Computed values

Within PBEsol, TiWAl2Co2 (space group P-4m2) (2 + 2 superlattice) (remark: doubtful: it includes the strain energy of another functional's geometry) is found to have a heat of formation of -0.24 eV per atom. Within PBE, RbLaZr₂O₆ (space group Amm2) is found to have a heat of formation of -3.20 eV per atom. Within PBE, YTaGe₂ (space group Pmc2₁) (remark: doubtful: it includes the strain energy of another functional's geometry) is found to have a heat of formation of -0.39 eV per atom. Within r2SCAN, Sn₂CSi (space group P-4m2) is found to have a heat of formation of 0.65 eV per atom. Within MACE-MPA-0 (machine-learned potential), ordered Al₀.₅In₀.₅GaNAs (space group Pmm2) ((1+1) SL) (remark: doubtful: it relaxed to a cell whose proportions differ from the given one's by over 8%) is found to have a heat of formation of -0.23 eV per atom. Within r2SCAN, CsTaS3 (space group P63mc) is found to have a heat of formation of -1.36 eV per atom. FeNiB₂ (space group Pmn2₁) was studied in LDA (remark: doubtful: it includes the strain energy of another functional's geometry), where its heat of formation equals -0.46 eV per atom. CuAgIn2S4 (space group P-4m2) (1 + 1 superlattice) was studied in PBE+D3(BJ) (remark: doubtful: it includes the strain energy of another functional's geometry), where its heat of formation equals -0.50 eV per atom. CoPdPtNi₂ (space group Pm) ((1+1) SL) was studied in PET-OMat-S (machine-learned potential), where its heat of formation equals 0.02 eV per atom. Within PBEsol, ordered Ga₀.₅Al₀.₂₅In₀.₂₅As₀.₅Sb₀.₅ (space group Pm) ((3+3) SL) is found to have a heat of formation of -0.19 eV per atom. Within PBE, NbWS₄ (space group P-6m2) (remark: doubtful: it includes the strain energy of another functional's geometry) is found to have a heat of formation of -0.94 eV per atom. Within r2SCAN, Pt₃PdSi₄ (space group Pm) is found to have a heat of formation of -0.65 eV per atom. TaAg (space group P4/nmm) was studied in PBEsol, where its heat of formation equals 0.26 eV per atom. TaAsP (space group P2/m) ((1+1) SL) was studied in LDA (remark: doubtful: it includes the strain energy of another functional's geometry), where its heat of formation equals -0.61 eV per atom. A nanosheet of ordered GaSe₀.₅S₀.₅ was studied in PBE+D3(BJ), where its heat of formation equals -0.57 eV per atom. Within r2SCAN, a nanosheet of titanium(IV) selenide (remark: doubtful: it includes the strain energy of another functional's geometry) is found to have a heat of formation of -1.27 eV per atom. Within PET-OMat-S (machine-learned potential), cubic cesium lead trichloride is found to have a heat of formation of -1.70 eV per atom. Within PBEsol, MnFeCoNi (space group Pmmm) ((2+2) SL) (remark: doubtful: it includes the strain energy of another functional's geometry) is found to have a heat of formation of 0.10 eV per atom. Pd2NiPtGe4 (space group Pm) (1 + 1 superlattice) was studied in PBE (remark: doubtful: it includes the strain energy of another functional's geometry), where its heat of formation equals -0.39 eV per atom. Within PBE, CoRh (space group P4/mmm) ((3+3) SL) is found to have a heat of formation of 0.05 eV per atom. Within PBEsol, ordered PdNiSe₀.₅S₀.₅Te (space group P3m1) ((1+1) SL) is found to have a heat of formation of -0.20 eV per atom. Within MACE-MPA-0 (machine-learned potential), Fe₄CoCuNi₂ (space group P4/mmm) ((2+2) SL) is found to have a heat of formation of 0.03 eV per atom. Within r2SCAN, Zr3CN (space group R3m) (remark: doubtful: it includes the strain energy of another functional's geometry) is found to have a heat of formation of -1.24 eV per atom. Within MACE-MPA-0 (machine-learned potential), ordered PtGe₀.₂₅Si₀.₇₅ (space group Pm) is found to have a heat of formation of -0.64 eV per atom.